[DFT-PBEsol] Ti2TaN3 (space group R32, no. 155): bulk modulus = 303 GPa
[PET-OMAD-S (machine-learned potential)] Sn2PbCdS3Se (space group Pm, no. 6): bulk modulus = 46 GPa